Calculated properties

r2SCAN predicts that Ir₄As₄Te₃Se (R3) has an electron effective mass m* of 0.37 m₀. LDA (VWN) predicts that FeNiSe (P-3m1) has a D(E) averaged from about 0.2 eV below to about 0.2 eV above EF of 0.799 states/eV per atom, a spin polarization ratio near the Fermi energy of -16.55 % and a maximum local spin moment of 2.485 μB. PBEsol predicts that TiMo3V2N6 (P3m1) has an E_form of -1.04 eV atom⁻¹. HSE06 gives Ta₃Fe (Pm-3n) a computed energy gap of 0.00 eV. MACE-MPA-0 (machine-learned potential) predicts that ReMoPAs3 (Cm) has a volume of 16.1 A^3/atom. HSE06 predicts that CuLi2IrH6 (P-3m1) (on the lattice of NaLi2IrH6) has an avg. NN distance rNN of 1.812 angstrom and an average of the 6 shortest interatomic distances from the Cu site of 2.283 angstrom. r2SCAN predicts that Nb₃Ta₂W₃ (Immm) has an E_form of -0.03 eV atom⁻¹. PBEsol predicts that Fe₄GaAl₅ (P4/mmm) (ferromagnetic) has a volume of 12.2 A^3/atom. r2SCAN gives Sn₇Si₂C₃ (Cm) a volume of 22.3 A^3/atom. HSE06 predicts that SiC₂N₄ (Pn-3m) (+3% isotropic strain within the (001) plane) has a mass per unit volume of 1.245 g/cc, an avg. NN distance rNN of 1.267 angstrom, a shortest C nearest-neighbour distance of 1.199 angstrom, a distance from C to its farthest first-shell neighbor of 1.199 angstrom and a lattice strain Δd/d0 of the (001) planes of -6.909 %. Measurements on unstrained Au3Cu (cubic, ordered, Pm-3m) find a = 3.98 Å. r2SCAN gives Au₃Cu (Pm-3m) (+2% isotropic strain within the (111) plane) a unit cell dimension a of 4.034 angstrom, a mass per unit volume of 16.58 g/cc, an avg. NN distance rNN of 2.809 angstrom, a shortest Cu nearest-neighbour distance of 2.809 angstrom, a distance from Cu to its farthest first-shell neighbor of 2.895 angstrom and a lattice strain Δd/d0 of the (111) planes of -2.552 %. MACE-MPA-0 (machine-learned potential) gives LuScSi (I4/mmm) an isotropic shear modulus μ (Hill approximation) of 48.62 GPa, a Young's modulus E in the Hill approximation of 119.8 GPa, an elastic stiffness coefficient c11 of 121.0 GPa, an elastic stiffness coefficient c12 of 59.18 GPa, an elastic stiffness coefficient c13 of 35.97 GPa and an elastic stiffness coefficient c33 of 166.6 GPa. PBEsol predicts that Ti₅Co₄Al (P4/mmm) has a magnetization M of 0.25 μB/atom. TASK predicts that Na₃WO₄ (I-42m) has a D(E) averaged from about 0.2 eV below to about 0.2 eV above EF of 0.584 states/eV per atom. PBEsol gives Mg₂CdSnSe₄ (Fmmm) a D(E) averaged from about 0.4 eV below to about 0.4 eV above EF of 0.097 states/eV per atom and an energy per atom referenced to the Pmm2 atomic arrangement of -0.051 meV/atom. Measurements on unstrained Ta2O5 (phase not stated) find a density of 8.2 g/cm³ (printed as specific gravity). HSE06 gives Ta2O5 (C2/m) (+0.8% uniaxial strain along [001]) a unit cell dimension a of 8.645 angstrom, a unit-cell edge length b of 6.659 angstrom, a cell length c of 5.936 angstrom, a mass per unit volume of 5.781 g/cc, an avg. NN distance rNN of 1.871 angstrom and a shortest Ta nearest-neighbour distance of 1.848 angstrom.